Computed values

ScGa2AlN4 (Pm)
functional: GGA-PBE
mass density: 4.559 g/cm³
mean NN distance: 1.947 Å
lattice constant a: 5.683 Å
b: 3.269 Å
unit-cell parameter c: 10.48 Å
lattice angle β of the conventional cell: 90.18 degrees

Ag6V2O7 (P2/c)
functional: PBE+U
total magnetic moment per atom: 0.00 μB per atom

rutile magnesium fluoride (P42/mnm), under biaxial strain of +1% in the (001) plane
functional: GGA-PBEsol
orientationally averaged electronic relative permittivity ε_r,∞: 2.026
direction-averaged n(0): 1.423
linear birefringence (e-ray index minus o-ray index): 0.012
expt.: unstrained MgF2 (P42/mnm): refractive index 1.38 (at 500 nm), size of the birefringence 0.012 (single crystal, at 589.3 nm); unstrained MgF2 (rutile, P42/mnm): electronic permittivity 1.9

NaMnF4 (P21/c), under biaxial strain of +1% in the (001) plane
functional: GGA-PBE
total magnetic moment per atom: 0.67 μB per atom